Calculations on monoclinic Mg16PtAl12 intermetallic (space group #8) with r2SCAN yield a formation energy per atom of -0.10 eV per atom.
With r2SCAN, we obtain for monoclinic La3Rh2In3 intermetallic (space group #12) a formation energy per atom of -0.79 eV per atom.
With r2SCAN+rVV10, we obtain for triclinic C24H26N2O18 (space group #2) a formation energy per atom of -0.62 eV per atom.
Calculations on monoclinic Sr8RhCu2 intermetallic (space group #12) with r2SCAN+rVV10 yield a formation energy per atom of -0.01 eV per atom.
With r2SCAN, we obtain for tetragonal MnCu4 intermetallic (space group #87) a formation energy per atom of -0.04 eV per atom.
Calculations on monoclinic Na2Mn2CrO6 (sodium manganese chromium oxide) (space group #5) with r2SCAN+U yield a formation energy per atom of -2.09 eV per atom.
With r2SCAN+rVV10, we obtain for triclinic C11H17Br2N3Zn (space group #2) a formation energy per atom of -0.17 eV per atom.
With r2SCAN, we obtain for hexagonal CaRh3GaSi (calcium rhodium gallium silicide) (space group #187) a formation energy per atom of -0.83 eV per atom.
With r2SCAN+rVV10, we obtain for monoclinic Rb3CePr2Se6 (rubidium cerium praseodymium selenide) (space group #12) a formation energy per atom of -2.02 eV per atom.
Calculations on Mg2InSn3 (space group Cmmm) with r2SCAN yield a formation energy per atom of 0.00 eV per atom.
Calculations on tetragonal Sr2La2MgMnO8 (space group #123) with r2SCAN+U yield a formation energy per atom of -3.10 eV per atom.
Calculations on Tl3In3GeBr8 (space group R-3m) with r2SCAN+rVV10 yield a formation energy per atom of -0.72 eV per atom.
Calculations on orthorhombic CsNO3 (space group #59) with r2SCAN yield a formation energy per atom of -1.07 eV per atom. Measurements on CsNO3 (P31) find a formation enthalpy of -121.14 kcal/mol (298 K).
Calculations on monoclinic C14H14N4O7 (space group #4) with r2SCAN+rVV10 yield a formation energy per atom of -0.24 eV per atom.
Calculations on tetragonal SrRuO4 (strontium ruthenium oxide) (space group #141) with r2SCAN yield a formation energy per atom of -1.78 eV per atom.
With r2SCAN+rVV10, we obtain for triclinic C28H28MnN6O12 (space group #2) a formation energy per atom of -0.43 eV per atom.